## Th at the Σ5 (210)[001] symmetric tilt grain boundary in fcc Ir, substituting for Ir 1.9 Å from the boundary plane, one solute atom per 0.83 nm²
r2SCAN meta-GGA results
remark: this method missed its lab check
segregation energy from a substitutional site in bulk Ir (negative if bound): -2.85 eV